Calculated properties

zirconium titanium carbide (ZrTiC₂) (Pmmn) | r2SCAN | λ: 0.242 | electron MFP at 300 K: 16.32 nm
Rb2CaCl4 (I4/mmm) | v2-sregTM | average electron effective mass: 0.47 m0
BaZrSiO5 (C2/c) | PBEsol | formation energy from the elements: -3.2 eV/atom
AlBN₂ (Cm), (001) in-plane biaxial strain of -0.75% | MS-B86bl | theoretical direct band gap: 3.853 eV
SrAuAs (P63/mmc) | r2SCAN | min. optical phonon freq. at Γ (imag. as negative): 51.99 cm^-1
BaYSe2F (P4/mmm) | LDA | average electron effective mass: 0.32 m0
rock-salt MgSe (Fm3̄m) | DD-PBE0 | theoretical band gap Eg: 2.7 eV [measured: MgSe (zinc blende, F-43m): band gap 4.05 eV (300 K)]
Au₂ZnSiTe₄ (I4̄2m) | vdW-DF3-opt2 (remark: without LO-TO splitting) | ω_max(Γ): 317 cm^-1